Computed values

r2SCAN+rVV10 gives one H2 molecule on free-standing monolayer 1H-WS2 with a vacancy of one W and three of its S neighbours (cut from the upper face) (in the upper-side physisorption well) (remark: the defect has reconstructed, with an atom moved to another site; the molecule can also react with the sheet) a height of its centre of mass above the sheet's mid-plane of 3.33 Å, a lateral COM distance from the defect centre of 1.85 angstrom, an acute angle between the molecular axis and the normal to the sheet of 77 °, a q_Bader(molecule) of -0.01 e, a minimum distance between H of the molecule and W of the sheet of 3.78 angstrom and a minimum distance between H of the molecule and S of the sheet of 3.24 angstrom.